Computed values

Compound, Symmetry, System, Theory, DOS within ~0.4 eV of EF [states/eV per atom]
Sc2AuAg3, P4mm, "In(Ag) (next to 5 Ag and 5 Sc), substituted fraction x = 1/12", r2SCAN+rVV10, 0.314
Ti4C3Ge, P63/mmc, -, MS1, 0.267